Computed values

harmonic transition-state theory on RPBE//rev-vdW-DF2 predicts that the reaction Ir(CH2CHCHCH2)(Cp)* → Ir(CH2CHCCH2)(Cp)* + H* on Ir(211) precovered with 7.7 NH per nm² (1.82 nm² of surface per periodic cell) (remark: the barrier may be too high, as the path starts above the reactants' lowest state; any barrier to entering the layer is left out; may be too fast, as any rise to the separated fragments isn't counted) has a log10(reaction probability per collision from the gas) at 300 °C, site blocking by the layer ignored of -21.1. harmonic transition-state theory on r²SCAN+rVV10//rev-vdW-DF2 gives the surface reaction Si2H6_ad → SiH3SiH2_ad + H_ad on Si-terminated MoSi2(112) (tetragonal phase) in the presence of 6.5 coadsorbed Br per nm² (1.24 nm² of surface per periodic cell) (remark: the same calculation in rev-vdW-DF2 missed its lab check on clean surfaces' barriers; the layer has a lower arrangement that the search missed; the surface itself rearranges) a log10(reaction probability per collision from the gas) at 300 °C, site blocking by the layer ignored of -8.6. harmonic transition-state theory on RPBE//rev-vdW-DF2 predicts that the dissociation of adsorbed RuOF4 into adsorbed RuOF3 and F on CH3-precovered Ru(0001) (5.9 CH3 per nm²) (1.02 nm² of surface per periodic cell) (remark: the saddle has no imaginary mode on a rigid slab; any barrier to entering the layer is left out; may be too fast, as any rise to the separated fragments isn't counted) has a log10(reaction probability per collision from the gas) at 300 °C, site blocking by the layer ignored of 0.0. harmonic transition-state theory on RPBE//rev-vdW-DF2 gives MoOCl4(ads) → MoCl4(ads) + O(ads) on Mo(321) at a Si precoverage of 5.4 nm⁻² (1.11 nm² of surface per periodic cell) (remark: the barrier may be too high, as the path starts above the reactants' lowest state; may be too fast, as any rise to the separated fragments isn't counted; further bonds break past the saddle) a log10 of the reactive sticking coefficient at 300 °C of 0.0.